Calculated properties

| crystal | system | theory | remark | cross section at the 1st of 2 maxima in the O K-edge NEXAFS spectrum [Mb] | O K-edge XAS intensity at the top of peak 2 of 2 (as a cross section) [Mb] |
|---|---|---|---|---|---|
| amorphous phase of InGaZnO4 (270 K/ps quench) | O atom (neighbours Ga at 1.87 Å (which has 4 O), Zn at 1.95 Å (4 O), Zn at 2.01 Å (5 O), Zn at 2.43 Å (5 O)), quenched, defect-free, sample ID 6, 1 eV broadening applied, energy calibrant: measured ZnO peak | LAK with a full core hole on r2SCAN geometries | not checked against measurements; a learned potential made the glass | 1.24 | 0.42 |